According to PBEsol+DMFT, Ba3Nb4O12 (Im-3m) has a largest lasting moment of a d shell in the paramagnet of 0.120 μB and a largest instantaneous moment of a d shell of 1.420 μB.

According to PBEsol+DMFT, CrGaS3 (Cmc21) has a largest lasting moment of a d shell in the paramagnet of 3.120 μB and a largest instantaneous moment of a d shell of 3.326 μB.

According to PBEsol+DMFT, the (0001) surface of Nb2Co3Zn2 (R-3m) (6.3 Å film) has a largest lasting moment of a d shell in the paramagnet of 0.338 μB, a largest instantaneous moment of a d shell of 1.753 μB and a mass enhancement of the quasiparticles of 1.330.

According to PBEsol+DMFT, Mn$_{11}$Si$_{5}$ (#221) has a largest lasting moment of a d shell in the paramagnet of 2.263 μB and a largest instantaneous moment of a d shell of 2.720 μB.

According to PBEsol+DMFT, NiLaP (#194) has a largest lasting moment of a d shell in the paramagnet of 0.038 μB and a largest instantaneous moment of a d shell of 0.997 μB.

At the PBEsol+DMFT level, a (010)-oriented slab of AlAg$_{2}$Mn$_{2}$S$_{6}$ (about 10 Å thick (on the ordered crystal's own axes), with Se for the outermost S) shows a largest lasting moment of a d shell in the paramagnet of 3.727 μB and a largest instantaneous moment of a d shell of 3.893 μB.

According to PBEsol+DMFT, a NiFeTi$_{4}$(100) slab (#65) (8.4 Å film) has a largest lasting moment of a d shell in the paramagnet of 0.284 μB, a largest instantaneous moment of a d shell of 1.775 μB and a mass enhancement of the quasiparticles of 1.269.

At the PBEsol+DMFT level, a CuNi$_{3}$(100) slab (#44) (3.7 Å film) shows a largest lasting moment of a d shell in the paramagnet of 0.690 μB, a largest instantaneous moment of a d shell of 1.030 μB and a mass enhancement of the quasiparticles of 4.222.

At the PBEsol+DMFT level, a VTaN(11$\bar{2}$0) slab (#156) (4.5 Å film) shows a largest lasting moment of a d shell in the paramagnet of 0.172 μB, a largest instantaneous moment of a d shell of 1.804 μB and a mass enhancement of the quasiparticles of 1.143.

According to PBEsol+DMFT, Pt substituting for Ti (12-fold site) in Ti5Se4 (I4/m) (1 in 15) has a largest lasting moment of a d shell in the paramagnet of 0.239 μB and a largest instantaneous moment of a d shell of 1.641 μB.

According to PBEsol+DMFT, PdMnP (#129) has a largest lasting moment of a d shell in the paramagnet of 1.721 μB and a largest instantaneous moment of a d shell of 2.473 μB.

At the PBEsol+DMFT level, a SnMnSb$_{2}$O$_{8}$(010) slab (#65) (6.8 Å film) (remark: not the ground state) shows a largest lasting moment of a d shell in the paramagnet of 4.832 μB and a largest instantaneous moment of a d shell of 4.849 μB.

According to PBEsol+DMFT, Al$_{3}$Fe$_{8}$Sc (#156) has a largest lasting moment of a d shell in the paramagnet of 1.219 μB and a largest instantaneous moment of a d shell of 2.105 μB.

At the PBEsol+DMFT level, Ni$_{2}$CaF$_{6}$ (#12) shows a largest lasting moment of a d shell in the paramagnet of 1.932 μB and a largest instantaneous moment of a d shell of 1.949 μB.

At the PBEsol+DMFT level, a nitrogen-for-boron substitution (NB) (3-fold site) in Fe$_{2}$CrMgB$_{4}$ (#47) (1 in 16) shows a largest lasting moment of a d shell in the paramagnet of 1.109 μB and a largest instantaneous moment of a d shell of 1.985 μB.

At the PBEsol+DMFT level, Ni$_{6}$CoTi (#123) shows a largest lasting moment of a d shell in the paramagnet of 1.489 μB and a largest instantaneous moment of a d shell of 1.812 μB.

At the PBEsol+DMFT level, a (11$\bar{2}$0)-oriented slab of V$_{3}$PO$_{7}$ (about 8 Å thick (on the ordered crystal's own axes), with Ti for the outermost V) shows a largest lasting moment of a d shell in the paramagnet of 2.915 μB and a largest instantaneous moment of a d shell of 3.002 μB.

According to PBEsol+DMFT, Fe$_{3}$As (#223) has a largest lasting moment of a d shell in the paramagnet of 1.843 μB and a largest instantaneous moment of a d shell of 2.365 μB.

According to PBEsol+DMFT, a bismuth-for-titanium substitution (BiTi) in Ti$_{2}$GeN (#194) (25% Bi) has a largest lasting moment of a d shell in the paramagnet of 0.148 μB and a largest instantaneous moment of a d shell of 1.560 μB.

At the PBEsol+DMFT level, an iron-for-manganese substitution (FeMn) in SnMnF$_{6}$ (#2) (1 in 4) shows a largest lasting moment of a d shell in the paramagnet of 4.912 μB and a largest instantaneous moment of a d shell of 4.921 μB.

According to PBEsol+DMFT, Co substituting for Al in Pt3Al (I4/mcm) (1 in 8) has a largest lasting moment of a d shell in the paramagnet of 1.959 μB and a largest instantaneous moment of a d shell of 2.091 μB.

According to PBEsol+DMFT, a vanadium-for-zinc substitution in ZnTe (#216) (6.25% V) has a largest lasting moment of a d shell in the paramagnet of 2.953 μB and a largest instantaneous moment of a d shell of 3.077 μB.

According to PBEsol+DMFT, a neutral In vacancy in Ni4CuIn (F-43m) (24-atom cell) (remark: not the ground state) has a largest lasting moment of a d shell in the paramagnet of 0.208 μB and a largest instantaneous moment of a d shell of 1.011 μB.

According to PBEsol+DMFT, a neutral Ga vacancy in MnCoGa2 (P4/mmm) (32-atom cell) has a largest lasting moment of a d shell in the paramagnet of 2.684 μB and a largest instantaneous moment of a d shell of 3.055 μB.

According to PBEsol+DMFT, a Cu$_{2}$Ni$_{3}$Ru$_{2}$(11$\bar{2}$0) slab (#166) (3.9 Å film) has a largest lasting moment of a d shell in the paramagnet of 0.684 μB, a largest instantaneous moment of a d shell of 1.645 μB and a mass enhancement of the quasiparticles of 3.260.

According to PBEsol+DMFT, delta-TiN has a largest lasting moment of a d shell in the paramagnet of 0.067 μB and a largest instantaneous moment of a d shell of 1.426 μB.

According to PBEsol+DMFT, an Ag$_{5}$Pd$_{4}$(001) slab (#139) (4.0 Å film) has a largest lasting moment of a d shell in the paramagnet of 0.009 μB, a largest instantaneous moment of a d shell of 0.523 μB and a mass enhancement of the quasiparticles of 1.020.

At the PBEsol+DMFT level, a NiPt$_{3}$Fe$_{4}$(110) slab (#123) (3.8 Å film) shows a largest lasting moment of a d shell in the paramagnet of 2.859 μB and a largest instantaneous moment of a d shell of 2.997 μB.

According to PBEsol+DMFT, an AgAu$_{4}$Mn(101) slab (#123) (9.4 Å film) (remark: not the ground state) has a largest lasting moment of a d shell in the paramagnet of 4.045 μB and a largest instantaneous moment of a d shell of 4.110 μB.

At the PBEsol+DMFT level, a titanium-for-hafnium substitution (TiHf) in Pt$_{9}$TaHf$_{2}$ (#123) (1 in 4) shows a largest lasting moment of a d shell in the paramagnet of 0.644 μB and a largest instantaneous moment of a d shell of 1.633 μB.

According to PBEsol+DMFT, a vanadium-for-tellurium substitution (3-fold site) in GeAs$_{2}$Te$_{4}$ (#166) (1 in 16) has a largest lasting moment of a d shell in the paramagnet of 3.289 μB and a largest instantaneous moment of a d shell of 3.507 μB.

According to PBEsol+DMFT, ReB2-type RuB2 (P63/mmc) has a largest lasting moment of a d shell in the paramagnet of 0.039 μB, a largest instantaneous moment of a d shell of 1.528 μB and a mass enhancement of the quasiparticles of 1.107.